First-principles data

α-cristobalite SiO₂(101) surface with a single-silanol density of 4.9 nm⁻², reaction O-SiH3* + N2O → O-SiH2(OH)* + N2 (oxidant's insertion; following O-H* + SiH3(NiPr2) → O-SiH3* + HNiPr2; the grafted Si is bonded to one O of the surface), 1.63 nm² surface cell / transition-state theory on HSE06-D3(BJ)//r²SCAN+rVV10 (remark: not checked against measurements) / base-10 logarithm of the per-site rate (s⁻¹, per free site) of barrier crossing from the gas at 1 Torr and 100 °C -22.1 / base-10 logarithm of the per-site rate (s⁻¹, per free site) of barrier crossing from the gas at 1 Torr and 200 °C -16.7 / base-10 logarithm of the per-site rate (s⁻¹, per free site) of barrier crossing from the gas at 1 Torr and 300 °C -13.1 / base-10 logarithm of the per-site rate (s⁻¹, per free site) of barrier crossing from the gas at 1 Torr and 400 °C -10.6 / log10 of the rate constant in s⁻¹ from the adsorbed state at 100 °C -16.0 / log10 of the rate constant in s⁻¹ from the adsorbed state at 200 °C -10.0